Calculated properties

Q: What does DFT-PBEsol give for Mg/Pd(100) (single adatom)?
A: The shortest adatom–Pd bond length at the global-minimum site is 2.57 angstrom, the adatom z coordinate at its ground-state site, with the clean surface's topmost atom at z = 0 is 1.67 angstrom, the q_Bader at the most stable adsorption site is 1.33 e and the absolute Hirshfeld spin moment of the adatom at its most stable site is 0.00 μB.